Calculations on a (110)-oriented TaW5Mo4 surface (P4/mmm, no. 123) (thickness t = 8.9 Å) with r2SCAN yield a density of states within about 0.2 eV of the Fermi energy of 0.732 states/eV per atom.
With LDA, we obtain for the (110) surface of FePtCu2 (P4mm) (3.8 Å film) a density of states within about 0.2 eV of the Fermi energy of 0.826 states/eV per atom, a spin polarization near EF of -53.63 % and a largest local spin magnetic moment μ_spin of 3.056 μ_B.
Calculations on Zn2InAl2 (I4/mmm, no. 139) with LDA yield a density of states within about 0.2 eV of the Fermi energy of 0.275 states/eV per atom.
Calculations on a (11-20)-oriented AgZn2Ga surface (R3m, no. 160) (thickness t = 7.3 Å) with HSE06 yield a density of states within about 0.2 eV of the Fermi energy of 0.272 states/eV per atom.